DFT results

When gaseous GeHF3 (name: trifluorogermane) is calculated with ωB97M-V//ωB97X-D3(BJ), the F 2p contribution to the hole orbital after ionisation without geometry relaxation is 60 %, the H 1s contribution to the hole orbital after ionisation without geometry relaxation is 31 % and the root-mean-square orbital radius r$_{rms}$ of the electron removed by vertical ionization is 1.7 Å.
We ran HSE on a substitutional germanium impurity at the nitrogen site (GeN) in beta-silicon nitride (charge 0, spin 1/2, on the N site with 3 Si at a mean 1.73 Å, about C3h symmetry, nucleus: Si with 4 N at 1.71 to 1.74 Å, 4.4 Å from the atom with the most spin, mean of 6 alike) (remark: this charge is never the stable one; the isotropic part lacks core polarization) and found that its smallest-magnitude principal value of the ²⁹Si hyperfine tensor is -3.61 MHz, its intermediate-magnitude principal value of the ²⁹Si hyperfine tensor is -3.73 MHz and its ²⁹Si A-tensor eigenvalue of greatest magnitude is -5.10 MHz.
When adsorption system of MoO$_2$Cl$_2$ on hydroxylated Y$_2$O$_3$(111) (bixbyite), 3.1 bridging OH nm^-2 (molecular adsorption, coverage 0.52 nm⁻²) is calculated with ωB97M-V//r²SCAN+rVV10 (remark: not checked against measurements; at best metastable, as a reacted form is lower in r2SCAN+rVV10), the adsorption energy E$_{ads}$ (negative = exothermic) is -2.91 eV.
When molybdenum diffusing by the vacancy mechanism in nickel monoaluminide (Pm$\bar{3}$m, No. 221) (replacing aluminum, paired with a vacancy on the Al sublattice, rich limits from elemental solids or vacancy formation energy falling to zero, secondary compounds ignored) is calculated with RPBE on r²SCAN geometries (remark: the same calculation in r2SCAN missed its lab check; diffusion in real samples may be far faster), the activation energy of diffusion with equilibrium vacancies, Ni-rich is 2.59 eV and the activation energy of diffusion with equilibrium vacancies, Al-rich is 3.63 eV.
When a fluorine–hydrogen defect pair (F$_{\mathrm{O}}$–H$_{\mathrm{i}}$) in monoclinic zirconia (charge +1, spin 1/2, on the O site with 3 Zr at a mean 2.09 Å, about C1 symmetry, nucleus: Zr with 7 O at 2.07 to 2.31 Å, 3.31 Å from the atom with the most spin) is calculated with HSE (remark: not checked against measurements; this charge is never the stable one), the quadrupole interaction constant eQV_zz/h for zirconium-91 is -21.9 MHz and the electric field gradient asymmetry parameter is 0.33.
When an O atom (neighbours Zn at 1.94 Å (which has 4 O), Zn at 2.05 Å (4 O), In at 2.11 Å (4 O), In at 2.41 Å (6 O)) in InGaZnO$_4$ in a low-density amorphous state at 5.24 g/cm³ (pristine, quenched model 4) is calculated with r²SCAN ΔSCF (remark: not checked against measurements; a learned potential made the glass), the O 1s core-level shift (CLS) from the mean O binding energy in the pristine film is 0.11 eV.
When the CH$_2$CH$_2$CH$_2$CH$_2$CH$_2$CH$_2$ ring adsorbed on Ni(111) is calculated with rev-vdW-DF2, the d_C–C of the adsorbed species is 1.53 Å.
We ran rev-vdW-DF2 on a single Ti_Si defect 4.5 Å beneath the Si-terminated IrSi(011) surface (shortest axis b, longest axis c) (remark: a whole plane shifted sideways, so it may depend on the slab's size) and found that its z(Ti) − z(top atoms of clean surface) is -4.53 Å, its Δr(Ti) relative to the lattice site is 0.57 Å, its Ti–Ir nearest-neighbour distance is 2.43 Å, its Ti–Si nearest-neighbour distance is 2.84 Å, its partial charge on Ti from Bader analysis is 1.42 e and its maximum host-atom displacement is 0.58 Å.